Calculated properties

r²SCAN and r²SCAN+rVV10 run on NaH6TeO6F (R3) finished: largest ωLO among the polar modes = 3365 1/cm
r²SCAN run on trigonal Au₇P₁₀I (P-31m) finished: largest ωLO among the polar modes = 502 1/cm
r²SCAN run on orthorhombic Ca₂NbO₃N (Cmc2₁) finished: largest ωLO among the polar modes = 973 1/cm
r²SCAN run on rhombohedral CsCa(NO₂)₃ (R3) finished: largest ωLO among the polar modes = 1384 1/cm
r²SCAN run on pyrochlore-type Pd₂In₂O₇ finished: largest ωLO among the polar modes = 709 1/cm
r²SCAN run on Cu2InAlSe2S2 (C2) finished: largest ωLO among the polar modes = 432 1/cm
r²SCAN and r²SCAN+rVV10 run on orthorhombic Ba₅Ga₄Se₁₀ (Fmm2) finished: largest ωLO among the polar modes = 317 1/cm
r²SCAN run on triclinic barium tetraphosphate (P-1) finished: largest ωLO among the polar modes = 1265 1/cm
r²SCAN+U and HSE06 run on triclinic MgFeP₂O₇ (P-1) finished: largest ωLO among the polar modes = 1249 1/cm
r²SCAN+U and HSE06 run on Y3CoO6 (Cmc21) finished: largest ωLO among the polar modes = 712 1/cm
r²SCAN run on tetragonal neodymium vanadate finished: largest ωLO among the polar modes = 955 1/cm
r²SCAN run on orthorhombic Dy₂TiO₅ (Pnma) finished: largest ωLO among the polar modes = 885 1/cm
r²SCAN run on K3(SeO4)F (I4/mcm) finished: largest ωLO among the polar modes = 918 1/cm
r²SCAN run on Li3N (P6/mmm) (remark: has imaginary modes) finished: largest ωLO among the polar modes = 745 1/cm
r²SCAN run on rhombohedral LaAu₃F₁₂ (R-3c) finished: largest ωLO among the polar modes = 656 1/cm
r²SCAN run on triclinic Ag₂VO₂(AsO₄) (P-1) finished: largest ωLO among the polar modes = 967 1/cm
r²SCAN and PBEsol+U run on tetragonal La₂Mn₂O₃Se₂ (I4/mmm) finished: largest ωLO among the polar modes = 525 1/cm
PBEsol+U run on triclinic AgRh₂F₁₂ (P-1) finished: largest ωLO among the polar modes = 712 1/cm
r²SCAN+U and HSE06 run on orthorhombic LiMnF₄·H₂O (Pnma) finished: largest ωLO among the polar modes = 3752 1/cm
r²SCAN+U and HSE06 run on BiFeF6 (R-3) finished: largest ωLO among the polar modes = 588 1/cm
r²SCAN run on Ag2InGaS4 (I-4) finished: largest ωLO among the polar modes = 368 1/cm
r²SCAN and HSE06 run on rhombohedral gadolinium aluminate (R-3c) finished: largest ωLO among the polar modes = 776 1/cm
r²SCAN run on tetragonal ZnIn₂SnP₄ (I-42m) finished: largest ωLO among the polar modes = 348 1/cm
r²SCAN and r²SCAN+rVV10 run on BaZnCl4 (Pbcn) finished: largest ωLO among the polar modes = 319 1/cm
r²SCAN run on tetragonal CuAuGa₂S₄ (I-4) finished: largest ωLO among the polar modes = 389 1/cm
r²SCAN and HSE06 run on monoclinic Cu₄PtO₅ (P2/m) finished: largest ωLO among the polar modes = 654 1/cm
r²SCAN+U and HSE06 run on tetragonal MnTaMoO₆ (P4₂nm) finished: largest ωLO among the polar modes = 843 1/cm
r²SCAN run on orthorhombic Sr₃WN₄ (Pmn2₁) finished: largest ωLO among the polar modes = 886 1/cm
r²SCAN run on monoclinic SnGe₄O₉ (C2) finished: largest ωLO among the polar modes = 988 1/cm
r²SCAN and HSE06 run on trigonal SrTiIrO₆ (P312) finished: largest ωLO among the polar modes = 725 1/cm
r²SCAN run on Sr4Zr4O11 (Pm) finished: largest ωLO among the polar modes = 779 1/cm
r²SCAN and r²SCAN+rVV10 run on monoclinic Ag₂In₂TeS₃ (C2) finished: largest ωLO among the polar modes = 336 1/cm